r2SCAN+rVV10 gives Hf2Ba3S7 (space group No. 65) a monolayer ionization potential of 4.59 eV, a monolayer electron affinity of 3.56 eV, a geometric thickness of one layer (without vdW radii) of 10.14 Å, a bulk layer spacing d of 12.65 Å and a distance of closest approach between atoms of different layers of 3.56 Å. r2SCAN+rVV10 predicts that SnHfSe3 (space group No. 11) has a monolayer ionization potential of 5.20 eV, a monolayer electron affinity of 4.78 eV, a geometric thickness of one layer (without vdW radii) of 6.54 Å, a bulk layer spacing d of 9.49 Å and a distance of closest approach between atoms of different layers of 3.83 Å. r2SCAN+rVV10 gives Ta6O13(TeO3)2 (space group P63/m) a monolayer ionization potential of 5.73 eV, a monolayer electron affinity of 2.10 eV, a geometric thickness of one layer (without vdW radii) of 9.51 Å, a layer strain upon isolation from the bulk of 0.0 % and a bulk layer spacing d of 10.29 Å. r2SCAN+rVV10 predicts that SnPtTe4 (space group No. 10) has a monolayer ionization potential of 4.99 eV, a monolayer electron affinity of 4.80 eV, a geometric thickness of one layer (without vdW radii) of 3.30 Å, a bulk layer spacing d of 5.83 Å and a distance of closest approach between atoms of different layers of 3.50 Å. r2SCAN+rVV10 predicts that AlAuS2 (space group No. 49) has a monolayer ionization potential of 5.33 eV, a monolayer electron affinity of 2.96 eV, a geometric thickness of one layer (without vdW radii) of 2.55 Å, a bulk layer spacing d of 4.53 Å and a distance of closest approach between atoms of different layers of 3.31 Å. r2SCAN+rVV10 gives PbHgBr4 (space group C2/m) a monolayer ionization potential of 7.06 eV, a monolayer electron affinity of 4.76 eV, a geometric thickness of one layer (without vdW radii) of 3.37 Å, a bulk layer spacing d of 6.27 Å and a distance of closest approach between atoms of different layers of 3.77 Å. r2SCAN+rVV10 gives MgSb2F12 (space group C2) a monolayer ionization potential of 11.15 eV, a monolayer electron affinity of 5.56 eV, a geometric thickness of one layer (without vdW radii) of 6.72 Å, a bulk layer spacing d of 9.13 Å and a distance of closest approach between atoms of different layers of 2.84 Å. r2SCAN+rVV10 gives Pu2ScBr6 (space group No. 12) a monolayer ionization potential of 4.09 eV, a monolayer electron affinity of 3.98 eV, a net moment μ_net of the free-standing layer of 13 μB per formula unit, a geometric thickness of one layer (without vdW radii) of 4.18 Å, a bulk layer spacing d of 6.83 Å and a distance of closest approach between atoms of different layers of 3.78 Å.